Sr3ZnNb2O9 (space group P-3m1), (11-21) surface, ending in O (out of NbO2) over SrO, NbO (out of NbO2) and SrO and, on the other side, ending in O (out of NbO2) over NbO (out of NbO2) and SrO; r2SCAN meta-GGA; avg. surface energy γs 1.01 J/m^2; azimuthally averaged mean surface stress (tensile > 0) 1.1 N/m
YV0.5Al0.5O3 (space group Pnma), random alloy; r2SCAN+U; average sphere-integrated spin moment magnitude per V atom 1.50 μ_B
tetragonal MgZnSe₂ (space group P-4m2), (001) slab, outermost layer a half-occupied layer of Zn, subsurface Se; r2SCAN+rVV10; theoretical Eg,surf 2.43 eV
Ba2ZnN2 (space group I4/mmm), (101) surface, ending in Ba over N; r2SCAN meta-GGA (remark: The ionisation energy lies outside the usual range, so it may be wrong); displacement of surface barium atoms away from the middle of the slab -0.10 angstrom
orthorhombic Ca₃Zn₈ (space group Immm), (001) slab, outermost layer Zn, subsurface Zn and Ca; r2SCAN meta-GGA; E_vac − EF 3.79 eV
orthorhombic Cd₄Se₃S (space group Pmn2₁); r2SCAN+rVV10 with HSE06 band edges; p-type pinning energy E_pin(p) − E_VBM -0.14 eV; EC − EF at the n-type dopability limit -0.86 eV
m-ZrO₂, pair made of a zirconium vacancy and germanium on the zirconium site; HSE06 hybrid DFT (remark: Ge_Zr–v_Zr(-6) may not be converged; v_Zr can rearrange into a lower defect); Eb for Ge_Zr²⁻ + V_Zr⁴⁻ -> (Ge_Zr–V_Zr)⁶⁻ (isolated defects minus complex) -0.72 eV
LaMnCoGe2 (space group I-4m2), (101) surface, ending in La over Co; r2SCAN meta-GGA; E_vac − EF 2.04 eV
orthorhombic Nb₅B₆ (space group Cmmm), neutral boron vacancy, B-rich chemical potentials, position 4j, (x, y, z) = (0, 0.46, 0.5); r2SCAN meta-GGA; formation energy before relaxation 1.60 eV; ΔM_net 0.0 μ_B
Nb4Mo3Ru (space group Pmmm), (011) surface, ending in half a plane of NbRu over NbMo; r2SCAN meta-GGA; avg. surface energy γs 3.13 J/m^2; azimuthally averaged mean surface stress (tensile > 0) 2.4 N/m
Ti2S3 (space group R-3), (10-10) surface, ending in Ti2S3 over Ti2S3; r2SCAN meta-GGA; E_vac − EF 4.95 eV
Heusler Ni₂MnSn, (111) slab, outermost layer a half-occupied layer of Mn, subsurface Ni; r2SCAN meta-GGA; E_vac − EF 3.83 eV
Fe(TeO3)F (space group P21/c), (001) surface, ending in O over Te, from the bulk band edges; r2SCAN+U; E_vac − E_CBM 3.20 eV
orthorhombic MgCd₂ZnO₄ (space group Imma), aluminum on the magnesium site, at the allowed chemical potentials that minimize its formation energy; r2SCAN with HSE06 band edges (remark: further charges may be stable); E_form (EF at midgap) -0.46 eV
tetragonal MgAs₄ (space group P4₁2₁2), silicon on the arsenic site, Wyckoff 8b, (x, y, z) = (0.07, 0.68, 0.8); HSE06 hybrid DFT; (+/0) CTL above the VBM 0.26 eV; (+/0) CTL below the CBM 1.21 eV; (0/−) CTL above the VBM 0.33 eV; (0/−) CTL below the CBM 1.14 eV
tetragonal NaAgF₄ (space group I4/mcm), (100) slab, outermost layer 2 F, subsurface NaAg; r2SCAN meta-GGA; direction-averaged surface stress (tensile positive) 0.2 N/m